First-principles data

CrTiOCl7 (space group Fmm2) by DFT-PBE → total magnetic moment per atom 0.1 Bohr magnetons per atom
Mn2Se2S (space group Fddd) by DFT-r2SCAN → total magnetic moment per atom 1.6 Bohr magnetons per atom
TlTe2 (space group Immm) by r2SCAN+rVV10 → total magnetic moment per atom 0.0 Bohr magnetons per atom
Li2Ca2(CO3)3 (space group Cm) by DFT-PBE → total magnetic moment per atom 0.0 Bohr magnetons per atom
BaZn2P2 (space group P-3m1) by DFT-PBE → total magnetic moment per atom 0.0 Bohr magnetons per atom
TiB4F3 (space group P4/mmm) by DFT-PBE → total magnetic moment per atom 0.2 Bohr magnetons per atom
LiHfPtZn (space group F-43m) by DFT-r2SCAN → total magnetic moment per atom 0.2 Bohr magnetons per atom
Li4CdO3 (space group Cm) by DFT-r2SCAN → total magnetic moment per atom 0.0 Bohr magnetons per atom
BaMg3Te4 (space group I-42m) by r2SCAN+rVV10 → total magnetic moment per atom 0.0 Bohr magnetons per atom
chalcopyrite ZnGeAs2 by rev-vdW-DF2 → total magnetic moment per atom 0.0 Bohr magnetons per atom
CsKP4O11 (space group C2) by DFT-r2SCAN → total magnetic moment per atom 0.0 Bohr magnetons per atom
TlO (space group R-3m) by DFT-r2SCAN → total magnetic moment per atom 0.0 Bohr magnetons per atom
HgCdSb2 (space group P212121) by DFT-r2SCAN → total magnetic moment per atom 0.0 Bohr magnetons per atom
RuBi4Br2 (space group C2/m) by r2SCAN+rVV10 → total magnetic moment per atom 0.0 Bohr magnetons per atom
GaAl2BC (space group P63/mmc) by DFT-r2SCAN → total magnetic moment per atom 0.0 Bohr magnetons per atom
PrAsTe (space group Pnma) by DFT-r2SCAN (remark: 4f moments left out) → total magnetic moment per atom 0.0 Bohr magnetons per atom
Ba2CuMoO6 (space group I4/mmm) by DFT-HSE06 → total magnetic moment per atom 0.0 Bohr magnetons per atom
LiAlSi2O6 (space group P21212) by DFT-r2SCAN → total magnetic moment per atom 0.0 Bohr magnetons per atom
CaAu2Zn (space group Cmcm) by DFT-r2SCAN → total magnetic moment per atom 0.0 Bohr magnetons per atom
CsRb2LuCl6 (space group Fm-3m) by r2SCAN0 → total magnetic moment per atom 0.0 Bohr magnetons per atom
CBr3F (space group Pnma) by r2SCAN+D4 → total magnetic moment per atom 0.0 Bohr magnetons per atom
LuBC (space group Cmcm) by DFT-r2SCAN → total magnetic moment per atom 0.0 Bohr magnetons per atom
cryolite-type Na3YCl6 by DFT-PBE → total magnetic moment per atom 0.0 Bohr magnetons per atom
Lu2Ni9AlH (space group Amm2) by DFT-r2SCAN → total magnetic moment per atom 0.1 Bohr magnetons per atom